Computed values

Calculations on fluorine interstitial (F_i) in low-density amorphous InGaZnO4, density 5.53 g/cc (at a site where it rests at charge -1 as a fluoride ion, with F bonded to Ga at 2.04 Å, In at 2.31 Å, Fermi level at the conduction band minimum, against ½F2) with r2SCAN (remark: a learned potential made the glass; not checked against measurements; one site in one model) yield a ΔEf (charge -1) of -3.06 eV.
With RPBE, we obtain for AlB2-type MgB2 (P6/mmm) a unit-cell parameter a of 3.095 Å and a c of 3.560 Å. In experiments on it, a = 3.085, c = 3.523 Å (polycrystal, XRD Rietveld refinement).
Calculations on the aqueous conversion of [Si(C6H6O7)(OH)3]⁻ (trigonal bipyramidal, singlet, ligand bound by 1 alcohol O and 1 carboxyl O, protonated at carboxyl O ×2) to [Si(C6H5O7)(OH)2]⁻ (square pyramidal, singlet, ligand bound by 1 alcohol O and 2 carboxyl O, protonated at carboxyl O) (balanced by liquid water; ligand, in any protonation state: citrate) with r2SCAN-D4/SMD//B3LYP-D4 with no outer waters (remark: not checked against measurements) yield a ΔG⦵ at 25 °C of 10.3 kJ mol⁻¹.
With r2SCAN+rVV10, we obtain for one NO molecule in a-C:H with 36 at.% H (modeled as C96H54) (at one cell's lowest site, centred 1.66 Å from the nearest atom of the undisturbed glass, closest contact O to H 1.96 Å, at rest) (remark: the glass is a bond-switching model; the search can miss sites where the gas takes an electron or reacts) an atoms-in-molecules (AIM) net molecular charge of -0.28 e, a fraction of the gas-phase spin moment remaining localized on the molecule of 1, a molecular bond length of 1.191 Å, a maximum host-atom displacement of 0.91 Å and a glass strain energy of 0.22 eV.
With HSE06-D3(BJ)//r2SCAN+rVV10, we obtain for the etch step F2(g) → F (near the surface, with no covalent bond to it) + F (on the site's own Si), with none of the surface's bonds parted, where F isn't free, but shares its unpaired electron with O, 2.1 Å away (the first reaction of F2 near the Si-O back bond of (*O)3SiF) on hydroxylated α-cristobalite SiO2(101) with 4.9 single silanols per nm² (1.63 nm² cell) (remark: not checked against measurements; its electronic state is in doubt) an E(product) − E(separated reactants) of 0.94 eV.
With r2SCAN, we obtain for a Zn atom (bonded to 4 O; 3.31 Å from the defect) at interstitial H (charge -1; as a hydroxyl; nearest metals Zn at 2.3 Å, In at 2.5 Å, In at 2.6 Å, In at 2.6 Å and In at 2.8 Å) in amorphous phase of In-Ga-Zn-O with 4:1:1 cation stoichiometry (remark: such values missed their lab check; a learned potential made the glass; it may ionize in a larger cell; metals trap two of the electrons, and in HSE06 such forms are almost never as stable as charge +1) an electric quadrupole interaction constant C_Q(⁶⁷Zn) of 17.6 MHz and an electric field gradient asymmetry parameter of 0.82.
With scalar-relativistic ωB97M-V, we obtain for a free pair of neutral argon and scandium atoms (lowest electronic state found, relative to the separate atoms) (remark: not checked against measurements) a pair potential V(r) at r = 0.5 Å of 851.2 eV, a pair potential V(r) at r = 0.6 Å of 517.4 eV, a pair potential V(r) at r = 0.7 Å of 330.9 eV, a pair potential V(r) at r = 0.8 Å of 207.7 eV, a pair potential V(r) at r = 0.9 Å of 131.5 eV and a pair potential V(r) at r = 1 Å of 88.25 eV.
Calculations on a free pair of neutral gallium and mercury atoms (lowest electronic state found, positive if the Hg end is positive) with scalar-relativistic r2SCAN yield a permanent dipole moment (PDM) at R = 2.4 Å of 0.42 D and a permanent dipole moment (PDM) at R = 2.6 Å of 0.40 D.
With r2SCAN, we obtain for the C11b MoSi2(110) / about 10 Å of melt-quenched TiN / C11b MoSi2(110) junction (the lowest in energy of 3 small samples, listed from the bottom up, close-packed rows parallel) (remark: a learned potential made the glass) a net Bader charge per unit area on the bottom MoSi2 layer of -0.1 e/nm², an electrons lost per unit area by the TiN (Bader analysis, negative if gained) of 1.9 e/nm² and a net Bader charge per area σ_Bader of the upper MoSi2 of -1.7 e/nm².
Calculations on the β-Mo2N(001) surface reaction MoO(NH)Cl(ad) + H(ad) → MoO(NH)(ad) + HCl(ad) (Mo/N termination) with optB88-vdW//rev-vdW-DF2 (remark: this method puts whole depositions too far uphill) yield a reaction energy relative to isolated adsorbed species, without coadsorbate interactions of 1.52 eV.
Calculations on a complex of Sn on the Ga site and a Ga monovacancy (SnGa–VGa) in GaN (charge -1, spin 1/2, about C1 symmetry, nucleus: Ga with 4 N at 1.92 to 1.95 Å, 1.93 Å from the atom with the most spin) with r2SCAN on HSE06 geometries (remark: the isotropic part lacks core polarization; in a test radical the isotropic part was over 25% off the all-electron value) yield an isotropic hf interaction constant a of ⁶⁹Ga of -99.2 MHz and a dipolar hyperfine coupling T(⁶⁹Ga) (A∥ = A_iso + 2T) of 3.01 MHz.
Calculations on the cyclo-C(CH2CH3)CH2CH2CH2CH2CH adsorption structure on Mo(110) with RPBE//rev-vdW-DF2 (remark: the same calculation in rev-vdW-DF2 missed its lab check) yield an adsorption energy ΔE_ads (exothermic negative) of 0.23 eV and a ΔE_form (ref. CH4(g) and H2(g)) of 7.73 eV.
Calculations on the reaction of adsorbed TiCl4 with adsorbed AlI2 to give adsorbed AlClI2 and adsorbed TiCl3 on Al-terminated γ-TiAl(110) with r2SCAN+rVV10//rev-vdW-DF2 (remark: this method puts whole depositions too far uphill; the energy of spin polarization is rev-vdW-DF2's; the slab's lower magnetic state isn't used) yield a reaction energy relative to isolated adsorbed species, without coadsorbate interactions of 0.44 eV.
Calculations on the reaction AgCl(C2H4)(g) → AgCl(g) + C2H4(g) with CCSD(T)//ωB97X-D3(BJ) (remark: not checked against measurements) yield a dissociation energy at 0 K of 1.17 eV.
Calculations on the intermediate in the aqueous cleavage of the Si-N bond of Si(OH)3-NHSiH3 (a cluster model of silicon nitride) by H2F3⁻ (3 further explicit waters, etchant at 1 mol/L, associative path; at this point: adduct) with B3LYP-D4/C-PCM yield a Si–N distance to the leaving group of 1.977 Å, a length of the new Si-F bond of 1.713 Å and a new bond–leaving group bond angle of 177 deg.
With ωB97M-V/SMD//B3LYP-D4, we obtain for the intermediate state in Ga-P bond cleavage by OH⁻(aq) in GaP represented by the cluster Ga(OH)2(H2O)-PH2 (2 further explicit waters, etchant at 1 mol/L, hydrolysis; at this point: with the bond broken and no new group other than water on the metal) a Wiberg index of the scissile Ga–P bond to the leaving group of 0.03, an IAO net charge q(Ga) of the central atom of 1.36 e and an IAO charge q(P) of the leaving atom of -0.65 e.
Calculations on an In atom (bonded to 4 O and 1 H; to 5 O without the defect; 2.03 Å from the defect) at interstitial H (charge -1; as H on metal; nearest metals In at 2.0 Å, In at 2.0 Å, Zn at 2.4 Å, Zn at 2.8 Å and In at 3.6 Å) in amorphous phase of In-Ga-Zn-O with 5:1:3 cation stoichiometry with r2SCAN (remark: such values missed their lab check, which had only other elements; a learned potential made the glass; usually not the lowest form at this charge) yield a ¹¹⁵In quadrupolar coupling constant C_Q of -161 MHz and an electric field gradient asymmetry parameter of 0.70.
With r2SCAN-D4//ωB97X-D3(BJ), we obtain for the gas-phase dissociative ionization e⁻ + MoO2Cl(NMe2) → MoO2(NMe2)⁺ + Cl + 2 e⁻ (remark: not checked against measurements) a thermodynamic threshold energy at 0 K of 12.33 eV.
Calculations on the aqueous cleavage of the Si-O bond of SiH2(OSiH3)-OSiH3 (a cluster model of hydrogen silsesquioxane) by OH⁻ (3 further explicit waters, etchant at 1 mol/L, associative path) with LC-ωPBE-D3(BJ)/SMD//B3LYP-D4 (remark: this method missed its lab check) yield a free energy of activation ΔG_act (25 °C, max. rise from reactants or any prior minimum) of 43.7 kJ mol⁻¹ and a lg(k/s⁻¹) per bond from Eyring theory at 25 °C and c(etchant) = 1 mol/L of 5.1.
With r2SCAN, we obtain for a Zn atom (bonded to 4 O; 3.00 Å from the defect) at an O vacancy (charge 0; the missing O was bonded to 1 In and 2 Zn; nearest metals Zn at 1.6 Å, Zn at 1.7 Å, In at 1.9 Å, Zn at 3.0 Å and Zn at 3.0 Å) in amorphous phase of In-Ga-Zn-O with 1:3:6 cation stoichiometry (remark: such values missed their lab check; a learned potential made the glass) an electric quadrupole interaction constant C_Q(⁶⁷Zn) of -16.2 MHz and an electric field gradient asymmetry parameter of 0.54.
Calculations on Ga3Ta (I4/mmm, #139) (r2SCAN structure) with r2SCAN+SOC yield a vF (Fermi-surface average) of 4.79 ×10⁵ m/s.
Calculations on the N recoil in AlN (P63mc, #186) (wurtzite structure, bonded to 4 Al, 192-atom cell at 0 K, kicked along [0.19 0.81 -1 0.17], 14° from pointing at a bonded neighbour, on a line that passes 0.4 Å from the Al atom 1.8 Å ahead, one trajectory after a recoil of 61.6 eV) with r2SCAN molecular dynamics yield a distance of the primary knock-on atom (PKA) from its initial position at 2.32 fs of 0.66 Å, a distance of the primary knock-on atom (PKA) from its initial position at 3.52 fs of 0.94 Å, a distance of the primary knock-on atom (PKA) from its initial position at 5.47 fs of 1.18 Å, a distance of the primary knock-on atom (PKA) from its initial position at 8.27 fs of 1.31 Å, a distance of the primary knock-on atom (PKA) from its initial position at 11.83 fs of 1.57 Å and a distance of the primary knock-on atom (PKA) from its initial position at 17.12 fs of 2.10 Å.
Calculations on the gas-phase dissociative ionization e⁻ + InCl3(NCMe) → InCl3⁺ + MeCN + 2 e⁻ (NCMe: acetonitrile) with PBE0-D3(BJ)//ωB97X-D3(BJ) (remark: not checked against measurements) yield a thermodynamic threshold energy at 0 K of 11.74 eV.
Calculations on dicarbonyl(cyclopentadienyl)(ethyl)ruthenium adsorbed on a full inhibitor layer of acetylacetone (enol) (bound by Hacac → C5H7O2* + ½ H2; 2.5 per nm²) on bare Ru(0001) (1.57 nm² cell, gas at 10 Pa) with transition-state theory on rev-vdW-DF2//r2SCAN+rVV10 (remark: not checked against measurements; with estimated vibrations) yield a log10 of the equilibrium fractional coverage of the molecular (non-dissociated) precursor state at 250 °C, ignoring its reactions of -8.2.
With ωB97X-D3(BJ), we obtain for the transition state of the gas-phase reaction HfCpCl3 + C6H5OH → Hf(OC6H5)Cl3 + CpH (singlet path; second reactant: a molecular model of a phenolic hydroxyl; surface modeled: an oxidised carbon mask, or a resist) an incipient H–C bond distance of 1.33 Å and a Mayer bond order of the forming H-C bond of 0.53.
Calculations on the aqueous-phase reaction of HF with the cyclic silicon nitride cluster Si(OH)2NH(SiH2NH)2 that breaks the Si–N bond of Si(OH)2-NH (3 further explicit waters, etchant at 1 mol/L, associative path) with ωB97M-V/C-PCM//B3LYP-D4 (remark: this method missed its lab check) yield a G(reactant complex) − G(separated reactants) at 25 °C of 27.8 kJ mol⁻¹, a Gibbs energy of activation Δ‡G for TS1 measured from the isolated reactants (formation of the Si-F bond, 25 °C) of 44.8 kJ mol⁻¹, a G(adduct intermediate) − G(separated reactants) at 25 °C of -1.9 kJ mol⁻¹, a Gibbs free energy of TS2 (Si–N bond cleavage) relative to the separated reactants at 25 °C of -6.5 kJ mol⁻¹ and a G(product complex) − G(separated reactants) at 25 °C of -48.0 kJ mol⁻¹.
With ωB97M-V//ωB97X-D3(BJ), we obtain for the gas-phase dissociative ionization e⁻ + SiCl(OMe)2 → SiCl(OMe) + OCH3⁺ (rearranged) + 2 e⁻ (remark: not checked against measurements) a thermodynamic threshold energy at 0 K of 9.83 eV.
Calculations on Fe on Ti's site in rutile TiO2 (P42/mnm) (charge +1, spin 3/2, about C2v symmetry, nucleus: Ti with 6 O at 1.92 to 2.02 Å, 2.94 Å from the atom with the most spin, mean of 2 alike) with PBEsol on HSE06 geometries (remark: this charge is never the stable one; the ground state is unsure) yield a site spin magnetisation (Voronoi-cell integration) of 0.006 electrons.
With r2SCAN+rVV10 on rescaled rev-vdW-DF2 geometries, we obtain for silicon incorporated at one Al lattice site 5.8 Å beneath the RuAl(100) surface (Al-terminated) (remark: the same calculation in rev-vdW-DF2 missed its lab check on pure metals) an E_sub (Si replacing Al, solid Si and Al as references) of -0.42 eV.
With HSE06+rVV10 on r2SCAN+rVV10 geometries, we obtain for single Al atom on free-standing ML 1H-MoTe2 with one empty Te column (remark: not checked against measurements; may not be converged; a trap on the path costs more to leave; leaving the opening costs more; this method shows no barrier at that structure) a through-sheet diffusion barrier from where the atom lands of -0.04 eV.
Calculations on on Ni(111), the step SiH3OC(CH3)(CHC(CH3)(O))(a) → acac(a) + SiH3(a) (acac: acetylacetonate) with r2SCAN+rVV10//rev-vdW-DF2 (remark: the same calculation in rev-vdW-DF2 missed its lab check; the path may rise further; it probably has a faster way to split; only an estimate, as no saddle converged) yield a transition-state level on the energy profile, with the gas-phase reactant as zero of -0.87 eV.
Calculations on gaseous CCl (name: chloromethylidyne radical) with ωB97X-D3(BJ) yield a Hirshfeld charge on C of -0.09 e, a Hirshfeld charge on Cl of 0.09 e, a Hirshfeld spin population on the C atom of 0.80 and a Hirshfeld spin population on the Cl atom of 0.20.